- orthorhombic Sr-Mg-Pt-Ga compound SrMgPtGa$_{2}$ (Imm2, No. 44), (100) face, film thickness 8.7 Å: TM density of states within about 0.2 eV of the Fermi level 0.664 states/eV per atom
- tetragonal Nb-Ru-Al compound Nb$_{3}$Ru$_{4}$Al (P4/mmm, No. 123): PBEsol lowest optical phonon at the zone centre (negative if imaginary) 65.81 cm⁻¹
- orthorhombic lanthanum nickel antimonide La$_{4}$Ni$_{3}$Sb$_{8}$ (Fmm2, No. 42), Cd$_{\mathrm{Sb}}$ (site 3 of 3), substituted fraction x = 1/16: r2SCAN+SOC density of states within about 0.4 eV of the Fermi level 0.552 states/eV per atom
- orthorhombic KAlSeTe (I2$_{1}$2$_{1}$2$_{1}$, No. 24): r2SCAN volume 32.7 Å³/atom
- triclinic Sn$_{3}$S$_{3}$Se$_{2}$Te (P1, No. 1), I$_{\mathrm{Te}}$, substituted fraction x = 1/4: LDA (remark: doubtful: it includes the strain energy of another functional's geometry) substitution energy -0.99 eV
- monoclinic Y-Cu-Al compound Y$_{2}$CuAl$_{3}$ (Cm, No. 8), (010) face, film thickness 11.1 Å: r2SCAN mean distance to the nearest neighbour 2.694 Å, distance between the film's outermost nuclei 9.146 Å, shortest distance between two atoms 2.458 Å
- hexagonal barium strontium sulfide Ba$_{7}$SrS$_{8}$ (P$\bar{6}$m2, No. 187): HSE06 volume 31.7 Å³/atom
- trigonal MgCdSSe (P3m1, No. 156), Al$_{\mathrm{Mg}}$ (next to 4 Se), substituted fraction x = 1/8: r2SCAN lattice constant a 4.196 Å, lattice constant c 13.61 Å, mean distance from the doped site to its 4 nearest neighbours 2.450 Å, change in volume per atom 0.489 %
- triclinic tin gold fluoride SnAu$_{2}$F$_{8}$ (P$\bar{1}$, No. 2): SevenNet-l3i5+D3(BJ) (machine-learned potential) shear modulus (Hill average) 7.16 GPa, Young's modulus (Hill average) 19.33 GPa, Poisson's ratio (Hill average) 0.350
- monoclinic Ga$_{3}$B$_{5}$N$_{4}$As$_{4}$ (Cm, No. 8), As$_{\mathrm{Ga}}^{×}$ (next to 2 N), supercell of 32 atoms: r2SCAN (remark: doubtful: the result may have an error that comes from the set-up or the analysis) mean outward shift of the defect site's first shell of neighbours -0.060 Å
- tetragonal calcium bismuth arsenide Ca$_{2}$BiAs (P4/mmm, No. 123), Sn$_{\mathrm{Bi}}$, substituted fraction x = 1/8: r2SCAN substitution energy 0.37 eV
- orthorhombic tantalum niobium carbide TaNb$_{3}$C$_{2}$ (Pmn2$_{1}$, No. 31), (100) face, film thickness 9.2 Å: r2SCAN work function 3.36 eV
- perovskite NaCoF$_{3}$, (100) face, film thickness 8.4 Å: r2SCAN+rVV10 (remark: not the ground state) net magnetic moment 0.60 μB/atom
- triclinic zirconium zinc oxide Zr$_{4}$Zn$_{2}$O (P$\bar{1}$, No. 2): LDA (VWN) calculated band gap 0.00 eV
- rhombohedral Ir-Rh compound IrRh (R$\bar{3}$m, No. 166): r2SCAN+rVV10 density of states within about 0.4 eV of the Fermi level 1.105 states/eV per atom
- Mg2AuIn (P4/mmm): r2SCAN+D3(BJ)+SOC density of states within about 0.4 eV of the Fermi level 0.326 states/eV per atom